First-principles data

- zinc-blende GeSi (F$\bar{4}$3m), Ir at the Si position: r²SCAN Q$_{Bader}$(Ir), q = +1 -0.66 e, Q$_{Bader}$(Ir), q = 0 -0.73 e, Q$_{Bader}$(Ir), q = -1 -0.79 e
- Pb2ZrTiO6 (R3m), Zn on Pb's site, on the 3a site with 9 O neighbours at a mean 2.77 Å: r²SCAN unpaired-spin count for q = +1 1, unpaired-spin count for q = 0 0.0, unpaired-spin count for q = -2 0.0
- single Co adatom on bare α-quartz SiO2(0001), closed by siloxane bridges: r2SCAN+rVV10 nearest O neighbor distance at the minimum-energy binding site 2.18 Å, height above the topmost atom of the clean surface at the most stable adsorption site 2.12 Å, QTAIM (Bader) charge at the minimum-energy site 0.05 e, magnitude of the Hirshfeld atomic spin population N↑ − N↓ of the adatom at the minimum-energy site 2.90 μ_B
- amorphous SiO$_2$ (OH/Si = 1/6, modeled as Si$_{36}$O$_{75}$H$_6$), one H2O molecule, most stable location in one simulation box, center-to-nearest-atom distance in undisturbed glass: 2.41 Å, shortest contact: O···H 1.65 Å: PBE0-D3(BJ) on r2SCAN+rVV10 geometries (remark: not checked against measurements; the glass is a bond-switching model) E$_{sol}$ (vs. free gas, < 0 if bound) -0.76 eV